With hybrid DFT (HSE06), we obtain for manganese replacing hafnium in HfSiO₄ (hafnium silicate) [I4₁/amd, tetragonal] (total spin moment of 3 μB in the 0 charge state and 4 μB in the -1 charge state) (remark: such values missed their lab check) an E_rel (q = 0, from the q = -1 geometry) of 1.21 eV, a mean number of phonons emitted (Huang–Rhys factor) on relaxing in charge state 0 from the charge -1 geometry of 24, a ħω_eff, charge state q = 0, along the 0/-1 configuration coordinate of 42 meV, an E_rel (q = -1, from the q = 0 geometry) of 1.39 eV, a mean number of phonons emitted (Huang–Rhys factor) on relaxing in charge state -1 from the charge 0 geometry of 38 and a ħω_eff, charge state q = -1, along the 0/-1 configuration coordinate of 31 meV. With HISS, we obtain for interstitial chlorine near the interface between amorphous Al₂O₃ and the underlying amorphous InGaZnO₄ (0.9 Å into the amorphous InGaZnO4 from interface 1, bonded to 1 Ga + 1 Zn at charge +1, bonded to 1 Ga + 1 Zn at charge -1, Fermi level at the VBM of amorphous InGaZnO4, against Cl2 molecules) (remark: one site in one model; includes a wider rearrangement of the stack; the defect moves or rebonds away from this site; not checked against measurements) a defect formation energy in charge state +1 of -1.25 eV and a defect formation energy in charge state 0 of 0.88 eV. Calculations on an O atom (bonded to 2 Ga and 1 Zn; 2.78 Å from the defect) at an O vacancy holding one H (charge +1; as H on metal; the missing O was bonded to 1 Ga and 3 Zn; nearest metals Ga at 1.8 Å, Zn at 2.1 Å, Zn at 2.6 Å, Zn at 2.8 Å and Ga at 3.2 Å) in Ga-Zn-O in the amorphous phase (Ga:Zn at. ratio 1:5) with LAK on r2SCAN geometries (remark: such values missed their lab check; a learned potential made the glass) yield a ¹⁷O quadrupolar coupling constant C_Q of 5.24 MHz. Calculations on an O atom (bonded to 3 In and 1 Zn; 3.27 Å from the defect) at an O vacancy holding one H (charge -1; as H on metal; the missing O was bonded to 4 In; nearest metals In at 1.7 Å, In at 1.8 Å, In at 2.2 Å, In at 2.4 Å and Zn at 3.2 Å) in In-Ga-Zn oxide (amorphous, 5:1:3 metal atomic ratio) with HSE06 on r2SCAN geometries (remark: such values missed their lab check; a learned potential made the glass; it may ionize in a larger cell; metals trap two of the electrons, and in HSE06 such forms are almost never as stable as charge +1) yield a ¹⁷O quadrupolar coupling constant C_Q of 1.78 MHz. Calculations on a surface Hf atom (bonded to 5 O, and to N of the adsorbate; 0.8 Å below the adsorbate-free surface's top heavy atom) beside intact adsorbed HNMe2 on clean (001) face of HfO₂ in the monoclinic phase (adsorbate coverage of 0.95 per nm²) with PBEsol ΔSCF on r2SCAN+rVV10 geometries (remark: its lab check passed, but had no case like this; the surface is metastable, as it has a lower form; less sure for a transition metal in a compound) yield a binding energy offset of the hafnium 4f7/2 photoemission peak from the substrate's own peak of 0.00 eV. Calculations on gold diffusing by the vacancy mechanism in IrAl [Pm3̄m, cubic] (on the Al sublattice, in a pair with one Al vacancy) with DFT (r2SCAN) (remark: not checked against measurements; the ideal crystal is unstable in this method; activation energies built on it missed their lab check) yield a migration energy for three-dimensional diffusion of 2.42 eV and an E_saddle,max (solute hops) − E_min (solute–vacancy pair) of 2.42 eV. Calculations on the band of the antisymmetric Si-O stretch of O bonded to Ga and Si (mixed with the Ga-O stretch of O bonded to Ga and Si; one mode per cell) at the reacting site after the step O-H* + O-SiH2(NEt2)* → (O)2SiH2* + HNEt2 (earlier: SiH2(NEt2)2 binds at O-H and loses NEt2 as HNEt2) on amorphous InGaZnO4 with 6.9 OH per nm² (1.2 nm² cell) with rev-vdW-DF2 (remark: not checked against measurements; one small patch, and a learned potential made the glass; the product may have lower forms) yield a surface-normal component of the infrared intensity per cell of 0.0 km/mol. With ωB97X-D3(BJ), we obtain for the transition state of the gas-phase abstraction Ru(acac)2(CO)2 + CH3 → Ru(CH3C(O)CHC(CH2)O)(acac)(CO)2 + CH4 (doublet path; acac: acetylacetonate) an absolute frequency of the imaginary mode of 1695 cm⁻¹, a q_Hirshfeld (first reactant fragment) of -0.02 e and a Nα − Nβ on the first reactant fragment of 0.46.